Simulation summary

compound & space group & system & functional & result \\
\hline
RbPd$_4$Se$_2$ (rubidium palladium selenide) & Cmmm & - & DFT-r2SCAN & E$_{form}$ -0.49 eV per atom \\
Ga$_2$AlN$_3$ (gallium aluminum nitride) & Imm2 & - & DD-r²SCANH with spin-orbit coupling & DD-r²SCANH direct–fundamental gap difference E$_g$,dir − E$_g$ 0.00 eV \\
(1 0 1) CuInSnS$_4$ thiospinel surface & Imma & - & the study of adsorption in HSE06+D4 (starting from r²SCAN+rVV10's structures) & H adsorption energy (HSE06+D4) -1.33 eV \\
In$_7$Sb$_{24}$BS$_{48}$ & Cm & - & HSE06+D3 & E$_{form}$ -0.29 eV per atom \\
Nb$_3$SnC (niobium tin carbide) & Cmcm & (0 1 1) face & DFT-r2SCAN & work function 3.86 eV \\
(2 1 0) intermetallic NbSn surface & Pnma & slab: large & DFT-r2SCAN & E$_{ad}$ of N using r²SCAN -1.68 eV \\
K$_2$SrCdSb$_2$ (potassium strontium cadmium antimonide) & Pmc2$_1$ & start: r²SCAN & G0W0 from r²SCAN & smallest direct quasiparticle gap from G0W0 on top of r2SCAN 1.06 eV; direct QP gap minus fundamental QP gap (G_0W_0 from r2SCAN) 0.00 eV \\
MoRhSi (molybdenum rhodium silicide) & Pnma & - & DFT-r2SCAN & mean atomic volume 13.9 A^3/atom \\